Simulation summary

Compound & Space group & System & Method & E_vac − E_VBM [eV] & lab value \\
\hline
InGaSSe & R3m, No. 160 & sheet, 2 ML & optB86b-vdW & 5.96 & - \\
In2GaAs3 & Cc, No. 9 & (010) face, d_slab = 6.3 Å & vdW-DF-C09 & 4.99 & - \\
InGaSe2 & - & sheet, under +2% of biaxial strain in its plane & HSE06@PBE & 6.19 & - \\
titania(B) & C2/m, No. 12 & (100) face, d_slab = 5.9 Å & vdW-DF-cx & 7.92 & TiO2 (phase not stated): ionisation energy = 7.3 eV \\
Mg3SSe2 & P3m1 & (11-20) surface, 6.2 Å film & HSE06@PBE & 6.61 & - \\
Ga4AlP5 & - & (100) film, slab thickness ca. 9 Å, Miller indices {310} referred to the underlying cubic lattice & PBE & 4.63 & - \\
2H-VS2 & P63/mmc & sheet, 1 layer & PBE+D3(BJ) & 5.94 & - \\
copper aluminum telluride (CuAlTe2) & I-42d, No. 122 & (110) face, d_slab = 4.3 Å & PBE & 5.50 & - \\